First-principles data

crystal	space group	functional	remark	mixing energy relative to K2ReI6 and K2ReCl6 in the Fm-3m structure [meV/atom]
K2ReI3Cl3	Fmm2	SevenNet-0 (machine-learned potential)	doubtful: the cell and its end members may not have kept one structure	13.53